Q: What does GGA-PBEsol give for BiEuBa2O6 [#148]?
A: The energy to promote an f electron to empty band states (Hubbard-I limit) is 6.3 eV.

Task: estimate the GGA-PBEsol result for Sm3CaC [#160].
Answer: energy to promote an f electron to empty band states (Hubbard-I limit) 5.1 eV

Q: What does GGA-PBEsol give for ZrSmF7 [#4]?
A: The energy to promote an f electron to empty band states (Hubbard-I limit) is 8.3 eV.

Task: estimate the GGA-PBEsol result for PbFCl-type europium(III) oxychloride [#129].
Answer: energy to promote an f electron to empty band states (Hubbard-I limit) 8.5 eV

Q: What does GGA-PBEsol give for Co2UP2 [#129]?
A: The energy to promote an f electron to empty band states (Hubbard-I limit) is 3.2 eV.

Task: estimate the GGA-PBEsol result for CmAu2Ge2 [#11].
Answer: energy to promote an f electron to empty band states (Hubbard-I limit) 4.2 eV

Task: estimate the GGA-PBEsol result for Al2SmGe2 [#164].
Answer: energy to promote an f electron to empty band states (Hubbard-I limit) 5.9 eV

Task: estimate the GGA-PBEsol result for Cs2CeI6 [Fm-3m].
Answer: energy to promote an f electron to empty band states (Hubbard-I limit) 1.0 eV

Q: What does GGA-PBEsol give for A-type europia [#164]?
A: The energy to promote an f electron to empty band states (Hubbard-I limit) is 7.6 eV.

Q: What does GGA-PBEsol give for UPdAs [P63/mmc]?
A: The energy to promote an f electron to empty band states (Hubbard-I limit) is 0.1 eV.

Task: estimate the GGA-PBEsol result for SmLaSb [#139].
Answer: energy to promote an f electron to empty band states (Hubbard-I limit) 5.7 eV

Q: What does GGA-PBEsol give for ZrSm3Sb5 [#193]?
A: The energy to promote an f electron to empty band states (Hubbard-I limit) is 6.1 eV.

Task: estimate the GGA-PBEsol result for YbAs2O4Cl [#14].
Answer: energy to promote an f electron to empty band states (Hubbard-I limit) 7.8 eV

Task: estimate the GGA-PBEsol result for europium oxybromide [#129].
Answer: energy to promote an f electron to empty band states (Hubbard-I limit) 8.4 eV

Q: What does GGA-PBEsol give for Al2Pt2Eu [#139]?
A: The energy to promote an f electron to empty band states (Hubbard-I limit) is 0.3 eV.